First-principles data

With r²SCAN, we obtain for orthorhombic InNb2C (Cmcm, No. 63) a net spin moment of 0.00 μ_B/atom.

With r²SCAN, we obtain for rhombohedral Ta2Te3 (R-3m, No. 166) a net spin moment of 0.00 μ_B/atom.

With r²SCAN, we obtain for monoclinic IrLa2O6 (P21/c, No. 14) a net spin moment of 0.00 μ_B/atom.

With r²SCAN, we obtain for TlSr11Te12O48 (P2) a net spin moment of 0.00 μ_B/atom.

With HSE06, we obtain for trigonal Be8Ag4Si3O16 (P-3m1, No. 164) a net spin moment of 0.00 μ_B/atom.

Calculations on hexagonal W2N3 (P63/mcm, No. 193) with r²SCAN yield a net spin moment of 0.00 μ_B/atom.

With r²SCAN, we obtain for orthorhombic Cd2SiO4 (Pnma, No. 62) a net spin moment of 0.00 μ_B/atom.

Calculations on tetragonal RuSrO4 (I41/amd, No. 141) with r²SCAN yield a net spin moment of 0.00 μ_B/atom.

With HSE06, we obtain for monoclinic SbPO4 (P21/m, No. 11) a net spin moment of 0.00 μ_B/atom.

Calculations on tetragonal Ru3Zr10N6 (I4/mmm, No. 139) with r²SCAN yield a net spin moment of 0.00 μ_B/atom.

Calculations on orthorhombic Sb2Te3 (Pnma, No. 62) with HSE06+D3 yield a net spin moment of 0.00 μ_B/atom.

Calculations on trigonal GeMoS2Cl4 (P312, No. 149) with r2SCAN+rVV10 yield a net spin moment of 0.00 μ_B/atom.

With PBEsol, we obtain for rhombohedral Sn2Nb3C2 (R-3m, No. 166) a net spin moment of 0.00 μ_B/atom.

Calculations on tetragonal GaKTe2 (I4/mcm, No. 140) with r²SCAN yield a net spin moment of 0.00 μ_B/atom.

With r2SCAN+rVV10, we obtain for triclinic Ir2RuPdTe8 (P-1, No. 2) a net spin moment of 0.00 μ_B/atom.

With r²SCAN, we obtain for monoclinic Al4SiO8 (P21/c, No. 14) a net spin moment of 0.00 μ_B/atom.

With r2SCAN+rVV10, we obtain for tetragonal ordered Mg0.25Zn0.75O (I-42m, No. 121) a net spin moment of 0.00 μ_B/atom.

Calculations on trigonal CuPt4Ni (P3m1, No. 156) with r²SCAN yield a net spin moment of 0.26 μ_B/atom.

With r²SCAN, we obtain for cubic TaHf7C8 (Fm-3m, No. 225) a net spin moment of 0.00 μ_B/atom.

Calculations on Tl2WO6 (Pbcn) with HSE06 yield a net spin moment of 0.00 μ_B/atom.

Calculations on trigonal CdYPSe (P3m1, No. 156) with r2SCAN+rVV10 yield a net spin moment of 0.00 μ_B/atom.

With r²SCAN, we obtain for LiCuSi2B12 (R3m) a net spin moment of 0.00 μ_B/atom.

With r2SCAN+U, we obtain for tetragonal WV2O6 (P42/mnm, No. 136) a net spin moment of 0.00 μ_B/atom.

Calculations on monoclinic NiSi2B29As31 (Cm, No. 8) with r²SCAN yield a net spin moment of 0.00 μ_B/atom.